We ran r2SCAN on an ultrathin sheet of ZrSnS4 (zirconium tin sulfide) (+2.4% uniaxial strain in its plane, at right angles to a shortest lattice vector, other dimensions held) and found that its EA is 6.31 eV.
We ran rSCAN on an ultrathin sheet of ScSbSe2Te (+2% biaxial strain in its plane) (remark: doubtful) and found that its EA is 5.14 eV.
We ran PBE on an ultrathin sheet of ZrHfSeS3O2 (-1% biaxial strain in its plane) (remark: doubtful) and found that its EA is 4.05 eV.
We ran PBE on an ultrathin sheet of bismuth trisulfide (Bi2S3) (+6% uniaxial strain along a shortest lattice vector, other dimensions held) and found that its EA is 5.73 eV.